Simulation summary

Formula	Symmetry	System	Functional	Remark	Result
amorphous phase of Hf₂Si₂O₅N₂	-	reaction Hf-N + H2O → Hf-OH + H-N of one molecule with one Hf-N bond, at one 2.17 Å bond picked as typical, with the attacked Hf bonded to 3 N and 5 O, and the leaving N to 1 Si and 3 Hf at angles of 90°, 109° and 125° to the bond	r2SCAN+rVV10	a learned potential made the glass; other bonds change too; the attacked bond doesn't fully break; a higher saddle may lie on the way	zero-point vibrational energy (ZPVE) correction to the saddle-point energy relative to the free molecule and the gas-free glass -0.01 eV
amorphous ternary oxide containing indium and gallium in a mole ratio of 1 to 2	-	O atom (neighbours Ga at 1.80 Å (which has 5 O), Ga at 1.89 Å (6 O), In at 2.14 Å (6 O)), no defects, quench #2	HSE06 ΔSCF on r2SCAN geometries	not checked against measurements; a learned potential made the glass	O 1s core-level binding energy shift relative to the O average in the defect-free film -0.51 eV
a-InGaZnO₄ (cooling rate 3 K/ps)	-	Ga atom (bonded to 4 O at 1.81 to 1.97 Å) (the lower in coupling of 2 such), no defects, quench #2	r2SCAN with semicore states	such values missed their lab check; a learned potential made the glass	gallium-71 quadrupolar coupling C_Q -29.1 MHz
bulk diffusion of S in fcc Ag	-	-	DFT (PBEsol)	the same calculation in r2SCAN missed its lab check	excess energy of S on a substitutional site over the most favorable S configuration there 0.00 eV; substitutional sulfur–silver vacancy pair energy relative to the most stable sulfur state there 0.77 eV; interstitial or interstitialcy S defect energy, with the most stable S state there as zero 1.69 eV
Si₃N₄ on (001)-oriented Si	-	Si atom (bonded to 1 H at 1.61 Å and 3 Si at 2.33 to 2.36 Å; bonded to the added H; 7.7 Å into the Si from the interface) at interstitial H (charge +1; 8.3 Å into the Si from the interface) in a stack	HSE06 ΔSCF	atoms' shifts narrowly missed their lab check; one small model of the interface; the frozen core made Si's shifts 12% too large in test molecules	Si 2p core-level binding-energy shift ΔE_B from the average peak position inside the pristine silicon 1.12 eV
NH₂/NH-terminated β-Si₃N₄(0001) (6.0 NH₂/nm², 6.0 NH/nm²)	-	etch step (*N)2SiF2 + MeOH(g) → (*N)SiF2(OCH3) + *NH (MeOH breaking the Si-N back bond; once the site has reacted with 1 HF; the site also has a dative bond to *NH2), 1.50 nm² surface cell	HSE06-D3(BJ)//r2SCAN+rVV10	r2SCAN+rVV10 missed its lab check on barriers; other bonds change too	E_a,rev 2.38 eV
an isolated pair of neutral He and Al atoms	-	lowest electronic state found, relative to the separate atoms	scalar-relativistic LDA	not checked against measurements	pair interaction energy at an interatomic distance of 2 Å 0.255 eV; pair interaction energy at an interatomic distance of 2.2 Å 0.108 eV; pair interaction energy at an interatomic distance of 2.4 Å 0.030 eV; pair interaction energy at an interatomic distance of 2.6 Å -0.008 eV; pair interaction energy at an interatomic distance of 2.8 Å -0.023 eV
a-InGaZnO (In:Ga:Zn = 2:1:1)	-	O atom (neighbours Ga at 1.86 Å (which has 3 O), Zn at 2.02 Å (4 O), In at 2.20 Å (6 O), Zn at 2.37 Å (6 O); 3.02 Å from the defect) at an O vacancy (charge +1; the missing O was bonded to 1 Ga and 2 Zn; nearest metals Ga at 1.8 Å, Zn at 2.0 Å, Zn at 2.8 Å, Zn at 3.0 Å and Zn at 3.3 Å)	r2SCAN meta-GGA	a learned potential made the glass; this form is never the stable one in HSE06	s-orbital spin population in the atom's PAW sphere 0.005 electrons; p-orbital spin population in the atom's PAW sphere 0.056 electrons
Al_Hf–V_O pair at the 180° domain wall lying in the (010) plane of the polar o-phase (Pca2₁) of HfO₂	-	with tetragonal displacements inverted across the wall and no slip of the polar layers, giving local Pbca order, defect associate of charge +1 occupying (0, 0, 0) and (-0.25, -0.25, 0.25) in reduced coordinates of the nonpolar parent, 3-fold oxygen site, 53 Å² of wall per associate, wall motion taking oxygen across the cation plane	PBEsol on r2SCAN+rVV10 geometries	not checked against measurements	ΔE‡ for motion of the undefected domain wall, same area of wall 0.806 eV
substitutional V at the W site in freestanding monolayer 2H-WSe₂ under 2% biaxial tensile strain	-	-	dielectric-dependent range-separated hybrid r2SCAN	-	ground-state charge for electron chemical potential at midgap -1 e; most positive thermodynamically stable charge 1 e; lowest thermodynamically stable charge state -1 e
gas-phase ion-pair formation e⁻ + SeH(iPr) → Se(iPr)⁺ + H⁻ + e⁻	-	-	CCSD(T)//ωB97X-D3(BJ)	not checked against measurements	thermodynamic threshold energy at 0 K 11.06 eV
thermal ALD of Ir on Ir(211) from Ir(CH2CHCH2)3, then O2	-	doses: 10 Pa for 2 s then 100 Pa for 10 s, with 5 s purges	a mean-field microkinetic model on r2SCAN+rVV10//rev-vdW-DF2 (worse than guessing on published processes)	this model missed its lab check; every site acts as a step edge in the model; the precursor already loosens a ligand as it lands; the model has no sink for the precursor's carbon, so any that stays limits growth; no sign that the precursor is stable; the window has gaps; near this end, growth that counts as self-limited may still rise with the dose	top of the ALD temperature window over a 50 to 400 °C sweep 325 °C
Sn-substituted perovskite CaTiO₃ (1 Sn on Ti sites per 8 formula units)	-	stress-free, space group P1, pseudocubic axes a ≤ b ≤ c, single domain at 0 K and fixed strain	DFT-LDA	the same calculation in r2SCAN+rVV10 missed its lab check; functionals disagree on how polar it is; r2SCAN+rVV10 overestimates undoped CaTiO3's permittivity	dielectric constant along a between fields of ±1 MV/cm 124; P_ind at 1 MV/cm along the less polarizable of +a and −a 10.86 μC/cm2; a-axis stored energy density U at 1 MV/cm for the stiffer polarity 4.54 J/cm³; field-induced polarization along a at 1 MV/cm (softer sense) 10.94 μC/cm2; capacitive energy density at an a-axis electric field of 1 MV/cm with the softer polarity 4.57 J/cm³
H₃O⁺-mediated Si–C bond hydrolysis in Si(OH)F₂–CH₃ (low-k SiCOH cluster model) in aqueous solution	-	extra explicit waters: 3, etchant: 1 M, mechanism: associative, path: alternative to the lowest found	DLPNO-CCSD(T)/CBS//B3LYP-D4 plus ωB97M-V/SMD solvation	this method missed its lab check; probably too high, as the hydronium must stay beside the bond	Δ‡G at 25 °C (greatest increase from the reactants or any preceding local minimum) 207.7 kJ/mol
Cl at an interstitial site in amorphous In-Ga-Zn oxide (In:Ga:Zn = 1:1:2 at. ratio)	-	E_F = E_CBM, μ = ½E(Cl₂)	r2SCAN meta-GGA	a learned potential made the glass; not checked against measurements	site-to-site standard deviation of the formation energy in charge state -1 0.31 eV
gaseous BMe3(OH2)	-	name: aquatrimethylboron	ωB97M-V//ωB97X-D3(BJ)	-	energy change on structural relaxation of the cation after vertical ionization -1.40 eV
the reaction Ti(NH2)CpCl* → TiCpCl* + NH2* on N/Ti-terminated TiN(100)	-	-	optB88-vdW//rev-vdW-DF2	the same calculation in rev-vdW-DF2 missed its lab check	forward activation barrier from the adsorbed reactant 1.24 eV
Si-doped wurtzite GaN with Si on 6.25% of cation sites and charge-compensating vacancies on 2.08% of cation sites	-	σ = 0, single SQS configuration, Ga₄₄Si₃N₄₈	DFT (PBEsol)	not checked against measurements	longitudinal wave velocity along the c axis at constant electric displacement 8.01 km/s
the gas-phase dissociative ionization e⁻ + C2F3 → C2F2⁺ + F + 2 e⁻	-	parent molecule: trifluorovinyl radical	r2SCAN-D4//ωB97X-D3(BJ)	not checked against measurements	thermodynamic threshold energy at 0 K 14.22 eV
alpha-GeSe	-	chromium interstitial	DD-RSH-CAM	a lower state may be missing; a less sure level; unreliable, as a larger cell changes the relaxation energy greatly; this method missed its lab check on levels	relaxation energy for hole capture in charge state +1 0.34 eV; mean phonon energy of the q → q + 1 hole-capture transition with q = +1 16 meV
fluorite-type CoSi2	Fm-3m	S on Co's site	RPBE	not checked against measurements	elastic dipole P, with P_ij = P δ_ij (positive for expansion of the host) 10.3 eV
surface reaction CH₂C(ads) → CH₂(ads) + C(ads) on the Si/Ti-terminated (131) face of C54-TiSi₂ (lattice parameters a < b < c)	-	-	rev-vdW-DF2	-	transition-state C–C bond length for the bond being broken 2.17 Å; transition-state imaginary-mode wavenumber with immobile slab atoms, sign dropped 321 1/cm; net Bader charge on the adsorbate in the activated complex -2.57 e; change in forward activation energy on including zero-point energy -0.09 eV
H-elimination step cyclo[C(CH₃)CH₂CH₂CH₂CH]* → cyclo[C(CH₃)CH₂CH₂CHCH]* + H* on an Al₃Sc(111) slab with Al/Sc termination	-	-	RPBE//rev-vdW-DF2	not checked against measurements	reaction energy for separately adsorbed reactants and products 0.22 eV
uncovered Cu(111) compared with a SiOCH surrogate, methylated amorphous SiO₂ carrying 2.8 Si-bound CH₃ and 1.4 OH per nm²	-	initial uptake of RuO4 after the inhibitor bis(dimethylamino)dimethylsilane (100 Pa; a full layer wherever it stays), gas-phase precursor at a pressure of 10 Pa	transition-state theory on rev-vdW-DF2//r2SCAN+rVV10 (no better than guessing on published processes)	this method missed its lab check on sticking probabilities; first steps on ideal surfaces, not a film's selectivity; one patch of a glass that a learned potential made; the limits are for a further step that takes 1 s or no time; the slab may have a lower form; this approach missed its lab check on selectivity; uptake on Cu(111) may be too high; uptake on SiOCH may be too low	minimum log10 ratio of the uptake rate on Cu(111) to that on SiOCH at 150 °C 1.1; minimum log10 ratio of the uptake rate on Cu(111) to that on SiOCH at 250 °C 1.5; minimum log10 ratio of the uptake rate on Cu(111) to that on SiOCH at 350 °C 1.7; maximum log10 ratio of uptake rates, Cu(111) over SiOCH, at 150 °C (upper bound) 4.3; maximum log10 ratio of uptake rates, Cu(111) over SiOCH, at 250 °C (upper bound) 6.7; maximum log10 ratio of uptake rates, Cu(111) over SiOCH, at 350 °C (upper bound) 8.3